At the PBEsol level, Sr1 Y1 Zn4 (space group Immm) shows a density of states N(E) averaged over approximately EF ± 0.2 eV of 0.741 states/eV per atom, a GH of 27.31 GPa, an E_VRH of 70.47 GPa, a Poisson's ratio (Voigt–Reuss–Hill average) of 0.290, an aggregate compressional wave velocity VP of 4.037 km s⁻¹ and a polycrystalline transverse sound velocity of 2.195 km s⁻¹.

According to SG4, K2 O6 Ru1 Y1 (space group Fm-3m) has a density of states N(E) averaged over approximately EF ± 0.2 eV of 0.406 states/eV per atom.

According to PBEsol, Nb1 Sc2 Zn1 (space group P4/mmm) ((100)-plane biaxial strain: -1.2%) has a density of states N(E) averaged over approximately EF ± 0.2 eV of 0.886 states/eV per atom, a mean Fermi velocity ⟨vF⟩ of 2.982 10⁵ m/s, an energy relative to the unstrained structure of 2.731 meV/atom and a mean in-plane stress σ∥ (positive = tensile) of -2.004 GPa.

According to v2-sregTM, N1 V1 W1 (space group C2/m) has a density of states N(E) averaged over approximately EF ± 0.2 eV of 0.577 states/eV per atom.

According to MS-PBEl, Ga2 Rh2 Sn1 (space group P-3m1) has a density of states N(E) averaged over approximately EF ± 0.2 eV of 0.520 states/eV per atom.

According to PBEsol+SOC, YAu3P (space group P4mm) has a density of states N(E) averaged over approximately EF ± 0.2 eV of 0.366 states/eV per atom.

According to LDA, MgPt6Sn (space group P4/mmm) has a density of states N(E) averaged over approximately EF ± 0.2 eV of 0.665 states/eV per atom.

At the r2SCAN level, Ga1 La4 Mg3 (space group R-3m) shows a density of states N(E) averaged over approximately EF ± 0.2 eV of 1.049 states/eV per atom.

At the LDA level, Cu1 Ga1 Mo2 (space group Pmmm) (lattice parameters set to V2CuGa values) shows a density of states N(E) averaged over approximately EF ± 0.2 eV of 0.521 states/eV per atom and a mean Fermi velocity ⟨vF⟩ of 5.545 10⁵ m/s.

At the PBEsol+SOC level, Co1 Zn2 Zr3 (space group P4/mmm) (remark: not the ground state; doubtful) shows a density of states N(E) averaged over approximately EF ± 0.2 eV of 0.642 states/eV per atom.

According to WC, In1 Mn1 Pd2 (space group Fm-3m) ((001)-plane biaxial strain: -1.5%) has a density of states N(E) averaged over approximately EF ± 0.2 eV of 0.493 states/eV per atom, a mean Fermi velocity ⟨vF⟩ of 6.823 10⁵ m/s, a spin polarization near the Fermi level of -23.12 % and a maximum local spin moment of 3.963 μ_B. In experiments on unstrained In1 Mn1 Pd2 (cubic, Fm-3m), the ordered moment is 4.3 μB (for Mn, 4.2 K).

At the PBEsol+D3 level, CaZn4 (space group I4/mmm) (on the lattice of CaAl4) shows a density of states N(E) averaged over approximately EF ± 0.2 eV of 0.527 states/eV per atom.

According to HSE06, Al2BiSbTe4 (space group P2/m) (at 2 GPa) has a density of states N(E) averaged over approximately EF ± 0.2 eV of 0.363 states/eV per atom.

At the PBEsol level, Ge2 Mo5 V1 (space group P-4m2) (lattice parameters set to TiMo5Ge2 values) shows a density of states N(E) averaged over approximately EF ± 0.2 eV of 0.537 states/eV per atom.

According to HSEsol, Ga2 La3 (space group I4/mmm) ((001)-plane biaxial strain: +1.5%) has a density of states N(E) averaged over approximately EF ± 0.2 eV of 0.989 states/eV per atom, an energy relative to the unstrained structure of 1.084 meV/atom and a mean in-plane stress σ∥ (positive = tensile) of 0.586 GPa.

At the WC level, famatinite Cu3SbS4 (space group I-42m) (+1.6% biaxial strain in the (100) plane) shows a density of states N(E) averaged over approximately EF ± 0.2 eV of 0.216 states/eV per atom.

At the r2SCAN level, Ag1 Al1 Zr6 (space group P4/mmm) shows a density of states N(E) averaged over approximately EF ± 0.2 eV of 0.920 states/eV per atom.

According to HSE12+SOC, Al2 Hg1 (space group Fm-3m) has a density of states N(E) averaged over approximately EF ± 0.2 eV of 0.193 states/eV per atom and a mean Fermi velocity ⟨vF⟩ of 11.04 10⁵ m/s.

According to HSEsol, Mo1 Ni5 (space group Cmmm) has a density of states N(E) averaged over approximately EF ± 0.2 eV of 0.440 states/eV per atom.

According to LDA+SOC, Al1 In2 Zr3 (space group P4/mmm) has a density of states N(E) averaged over approximately EF ± 0.2 eV of 0.792 states/eV per atom.

According to SCAN, CdO (space group Fm-3m) (+1.2% biaxial strain in the (001) plane) has a density of states N(E) averaged over approximately EF ± 0.2 eV of 0.066 states/eV per atom, an energy relative to the unstrained structure of 2.338 meV/atom and a mean in-plane stress σ∥ (positive = tensile) of 2.350 GPa.

At the HSE06 level, Ca1 Ga1 Lu1 Si1 (space group Amm2) shows a density of states N(E) averaged over approximately EF ± 0.2 eV of 0.503 states/eV per atom.

At the optB88-vdW level, In3 Ti1 (space group I4/mmm) shows a density of states N(E) averaged over approximately EF ± 0.2 eV of 0.576 states/eV per atom and a mean Fermi velocity ⟨vF⟩ of 4.114 10⁵ m/s.

At the PBEsol level, In1 Mg3 Rh3 (space group R-3m) shows a density of states N(E) averaged over approximately EF ± 0.2 eV of 0.282 states/eV per atom, a GH of 62.21 GPa, an E_VRH of 157.9 GPa, a C11 of 210.8 GPa, a C12 of 79.43 GPa and a C13 of 68.26 GPa.

At the BEEF-vdW level, Ga1 Zn1 Zr1 (space group C2/m) shows a density of states N(E) averaged over approximately EF ± 0.2 eV of 0.358 states/eV per atom.

According to LDA, Cu3 Hf1 S4 (space group P-43m) (remark: doubtful: the average over energy may be far from the value at the Fermi level itself, and can even change the other way) has a density of states N(E) averaged over approximately EF ± 0.2 eV of 0.887 states/eV per atom.

According to HSE12s, Ge2 Sr1 Zn2 (space group C2/m) has a density of states N(E) averaged over approximately EF ± 0.2 eV of 0.080 states/eV per atom.

According to TM, ZrNbRu2 (space group Fm-3m) has a density of states N(E) averaged over approximately EF ± 0.2 eV of 0.874 states/eV per atom and a mean Fermi velocity ⟨vF⟩ of 3.581 10⁵ m/s.

At the LDA+SOC level, Au1 Ni1 (space group P4/nmm) shows a density of states N(E) averaged over approximately EF ± 0.2 eV of 1.192 states/eV per atom, a maximum local spin moment of 0.446 μ_B and a maximum absolute site-resolved orbital moment m_orb of 0.052 μ_B.

According to HSE06, Au2 La1 Mg1 Zn2 (space group P-3m1) has a density of states N(E) averaged over approximately EF ± 0.2 eV of 0.509 states/eV per atom.

According to r2SCAN, Au1 Ca2 Cu1 (space group Fm-3m) has a density of states N(E) averaged over approximately EF ± 0.2 eV of 0.700 states/eV per atom, a mean Fermi velocity ⟨vF⟩ of 6.311 10⁵ m/s, an orientationally averaged unscreened plasma frequency of 6.345 eV and an orientation-averaged ρλ product of 9.311 10⁻¹⁶ Ω m².

According to optB88-vdW, SrZnSn (space group P63/mmc) has a density of states N(E) averaged over approximately EF ± 0.2 eV of 0.206 states/eV per atom.